| formula | system | functional | carbon-fluorine distance in the activated complex (bond being broken) [Å] | abs(ν_imag) at the TS, rigid slab [cm⁻¹] | transition-state net Bader charge of the adsorbate [e] | ΔZPE‡ (forward) [eV] |
|---|---|---|---|---|---|---|
| F loss from hfac* to give CF₂C(O)CHC(CF₃)O* and F* on the (111) surface of copper | hfac: hexafluoroacetylacetonate | rev-vdW-DF2 | 1.93 | 327 | -1.46 | -0.07 |
| the reaction CF3C(O)CC(CF3)O* → CF2C(O)CC(CF3)O* + F* on Al-terminated θ-CuAl2(001) | - | rev-vdW-DF2 | 1.48 | 34 | -3.37 | -0.02 |